formula; method; result
oxygen on Al(111) at +7.5% strain; the mean of r2SCAN and BEEF-vdW; "O adsorption energy at 1/4 ML coverage -4.49 eV; oxygen adsorption energy for the coverage step from 1/4 to 1/2 ML -5.00 eV; incremental adsorption energy of O from 1/2 to 1 ML coverage -5.38 eV; work function at 1/4 ML relative to the clean surface -0.10 eV; ν⊥(O) at 1/4 ML 361 1/cm; energy of interchanging the first and second layers of the O-covered surface 0.00 eV atom⁻¹"
Σ19(116) grain boundary in Cu, second form, with C in hole 3 and C for its roomy atom and its tight atom taken out; r2SCAN; "GB segregation energy E_seg per defect -1.27 eV; grain-boundary energy γGB -0.24 J/m2; excess volume 0.687 angstrom; grain boundary specific resistivity 0.3759 fΩ m²"
the insertion of AlF into H3Ge-OH; OrbMol (a learned potential, on PBE0 structures); "binding energy of the pre-reaction complex 48.71 kJ/mol; insertion barrier relative to separated reactants 10.00 kJ/mol; product energy relative to separated reactants -184.97 kJ/mol"
a (10-14) grain boundary in Ru with C in hole 1 and O in hole 2 and C in hole 3; r2SCAN; "GB segregation energy E_seg per defect -1.32 eV; grain-boundary energy γGB -0.447 J/m2; excess volume 0.796 angstrom"
O₂ on O-precovered V(110) (θO = 3/8 ML, O adjacent to the pair); PET-MAD (a learned potential); "barrier to O₂ dissociation 0.00 eV; O₂ dissociative chemisorption energy -10.5 eV"
Sb for Si in plane 2 (site 4, with 3 Ti and 3 Si as neighbours) at a contact of amorphous Ti0.50Si0.50 on Si, sample 17; r2SCAN (VASP, relaxed); "impurity segregation energy from the bulk -1.02 eV; shift in the Schottky barrier for electrons -0.218 eV; added volume ΔV from the dopant 11.8 Å^3"
O₂ on Cu(111) precovered with 1/4 ML O; PET-MAD (a learned potential); "barrier to O₂ dissociation 0.00 eV; O₂ dissociative chemisorption energy -2.24 eV"
In for Si in plane 3 (site 3, with 4 Si as neighbours) at a contact of amorphous Ni0.50Si0.50 on Si, sample 3; r2SCAN (VASP, relaxed, spin orbit: False); "impurity segregation energy from the bulk -0.317 eV; shift in the Schottky barrier for electrons 0.248 eV; added volume ΔV from the dopant 6.00 Å^3"